Computed values

Al5Ti in C2/m, (0 1 0) surface, film thickness 12.8 Å | rev-vdW-DF2 | electron work function: 4.1 eV
Mo3ReS4Se4 in Imm2, No. 44, neutral Re antisite on the Se site (next to 3 Mo), 24-atom supercell, elemental reference states | MACE-MPA-0 (machine-learned potential) (remark: doubtful: it includes the strain energy of another functional's geometry) | E_form: 4.6 eV